First-principles data

Within ωB97M-V/SMD//B3LYP-D4 with no outer waters, [Hf(C8H4O4)(OH)2(H2O)3] (solvent: water) (distorted pentagonal bipyramidal, singlet, ligand bound by 2 carboxyl O; ligand, in any protonation state: phthalate) is found to have a HOMO energy level (E_HOMO) of -9.526 eV, an orbital energy of the possibly diffuse LUMO of 0.376 eV, an implicit solvation energy of -208.3 kJ/mol and a dipole moment of 13.65 D.
[Ce(C3H6NO2)(H2O)7]2+ in water (capped square antiprismatic, doublet, ligand bound by 1 amine N and 1 carboxyl O; ligand, in any protonation state: L-alaninate) was studied in ωB97M-V/SMD//B3LYP-D4 with no outer waters, where its HOMO energy level (E_HOMO) equals -8.904 eV, its orbital energy of the possibly diffuse LUMO equals 0.278 eV, its implicit solvation energy equals -985.9 kJ/mol and its dipole moment about the center of mass equals 19.14 D.
Within ωB97M-V/SMD//B3LYP-D4 with no outer waters, [Sc(C2H5O7P2)(H2O)4] (solvent: water) (pentagonal bipyramidal, singlet, ligand bound by 3 phosphoryl O, protonated at alcohol O and phosphoryl O; ligand, in any protonation state: 1-hydroxyethane-1,1-diphosphonate) is found to have a HOMO energy level (E_HOMO) of -9.452 eV, an orbital energy of the possibly diffuse LUMO of 0.449 eV, an implicit solvation energy of -394.6 kJ/mol and a dipole moment of 29.94 D.
[Cu(C6H8N3O2)(H2O)] (solvent: water) (distorted trigonal planar, singlet, ligand bound by 1 amine N and 1 ring N, protonated at ring N; ligand, in any protonation state: L-histidinate) was studied in ωB97M-V/SMD//B3LYP-D4 with no outer waters, where its HOMO energy level (E_HOMO) equals -8.169 eV, its orbital energy of the possibly diffuse LUMO equals 0.630 eV, its implicit solvation energy equals -227.6 kJ/mol and its dipole moment equals 24.88 D.
Within ωB97M-V/SMD//B3LYP-D4 with no outer waters, aqueous [Fe(C6H4O2)2]²⁻ (square planar, quintet, ligand bound by 4 phenolic O; ligand, in any protonation state: catecholate) is found to have a HOMO energy level (E_HOMO) of -6.907 eV, an orbital energy of the possibly diffuse LUMO of 1.023 eV, an implicit solvation energy of -698.6 kJ/mol and a dipole moment about the center of mass of 0.02 D.
Within ωB97M-V/SMD//B3LYP-D4 with no outer waters, [Sr(C4H5O6)(H2O)7]⁺ dissolved in water (dodecahedral, singlet, ligand bound by 1 carboxyl O, protonated at alcohol O ×2 and carboxyl O; ligand, in any protonation state: L-tartrate) is found to have a HOMO energy level (E_HOMO) of -10.498 eV, an orbital energy of the possibly diffuse LUMO of 0.342 eV, an implicit solvation energy of -411.5 kJ/mol and a dipole moment about the center of mass of 23.64 D.
Within ωB97M-V/SMD//B3LYP-D4 with no outer waters, [Ge(C6H5O)(OH)3(H2O)] (solvent: water) (trigonal bipyramidal, singlet, ligand bound by 1 phenolic O; ligand, in any protonation state: phenolate) is found to have a HOMO energy level (E_HOMO) of -8.501 eV, an orbital energy of the possibly diffuse LUMO of 0.572 eV, an implicit solvation energy of -85.4 kJ/mol and a dipole moment of 5.06 D.
Within ωB97M-V/SMD//B3LYP-D4 with no outer waters, [Te(C6H4O2)(OH)2] (solvent: water) (seesaw, singlet, ligand bound by 2 phenolic O; ligand, in any protonation state: catecholate) is found to have a HOMO energy level (E_HOMO) of -8.161 eV, an orbital energy of the possibly diffuse LUMO of 0.156 eV, an implicit solvation energy of -84.1 kJ/mol and a dipole moment of 3.70 D.
[Ni(C3H4N2)3(H2O)3]2+ in water (octahedral, triplet, ligand bound by 3 ring N, protonated at ring N ×3; ligand, in any protonation state: imidazole) was studied in ωB97M-V/SMD//B3LYP-D4 with no outer waters, where its HOMO energy level (E_HOMO) equals -9.179 eV, its orbital energy of the possibly diffuse LUMO equals 0.551 eV, its implicit solvation energy equals -692.2 kJ/mol and its dipole moment about the center of mass equals 7.09 D.
[Mo(SO4)(H2O)5]⁺ dissolved in water (octahedral, quartet, ligand bound by 1 sulfuryl O; ligand, in any protonation state: sulfate) was studied in ωB97M-V/SMD//B3LYP-D4 with no outer waters, where its HOMO energy level (E_HOMO) equals -9.009 eV, its orbital energy of the possibly diffuse LUMO equals 0.376 eV, its implicit solvation energy equals -612.5 kJ/mol and its dipole moment about the center of mass equals 32.21 D.
WCl2(OH)4²⁻ (aq) (octahedral, triplet) was studied in ωB97M-V/SMD//B3LYP-D4 with no outer waters, where its HOMO energy level (E_HOMO) equals -7.013 eV, its orbital energy of the possibly diffuse LUMO equals 0.763 eV, its implicit solvation energy equals -826.4 kJ/mol and its dipole moment about the center of mass equals 3.49 D.
TiO(C2H3NO2)(OH)2²⁻ (aq) (distorted square pyramidal, singlet, ligand bound by 1 O on N and 1 carbonyl O; ligand, in any protonation state: acetohydroxamate) was studied in ωB97M-V/SMD//B3LYP-D4 with no outer waters, where its HOMO energy level (E_HOMO) equals -7.872 eV, its orbital energy of the possibly diffuse LUMO equals 0.926 eV, its implicit solvation energy equals -894.6 kJ/mol and its dipole moment about the center of mass equals 9.89 D.
[Co(C6H4O7)(H2O)3]⁻(aq) (octahedral, singlet, ligand bound by 1 alcohol O and 2 carboxyl O; ligand, in any protonation state: citrate) was studied in ωB97M-V/SMD//B3LYP-D4 with no outer waters, where its HOMO energy level (E_HOMO) equals -9.219 eV, its orbital energy of the possibly diffuse LUMO equals 0.264 eV, its implicit solvation energy equals -424.0 kJ/mol and its dipole moment about the center of mass equals 21.57 D.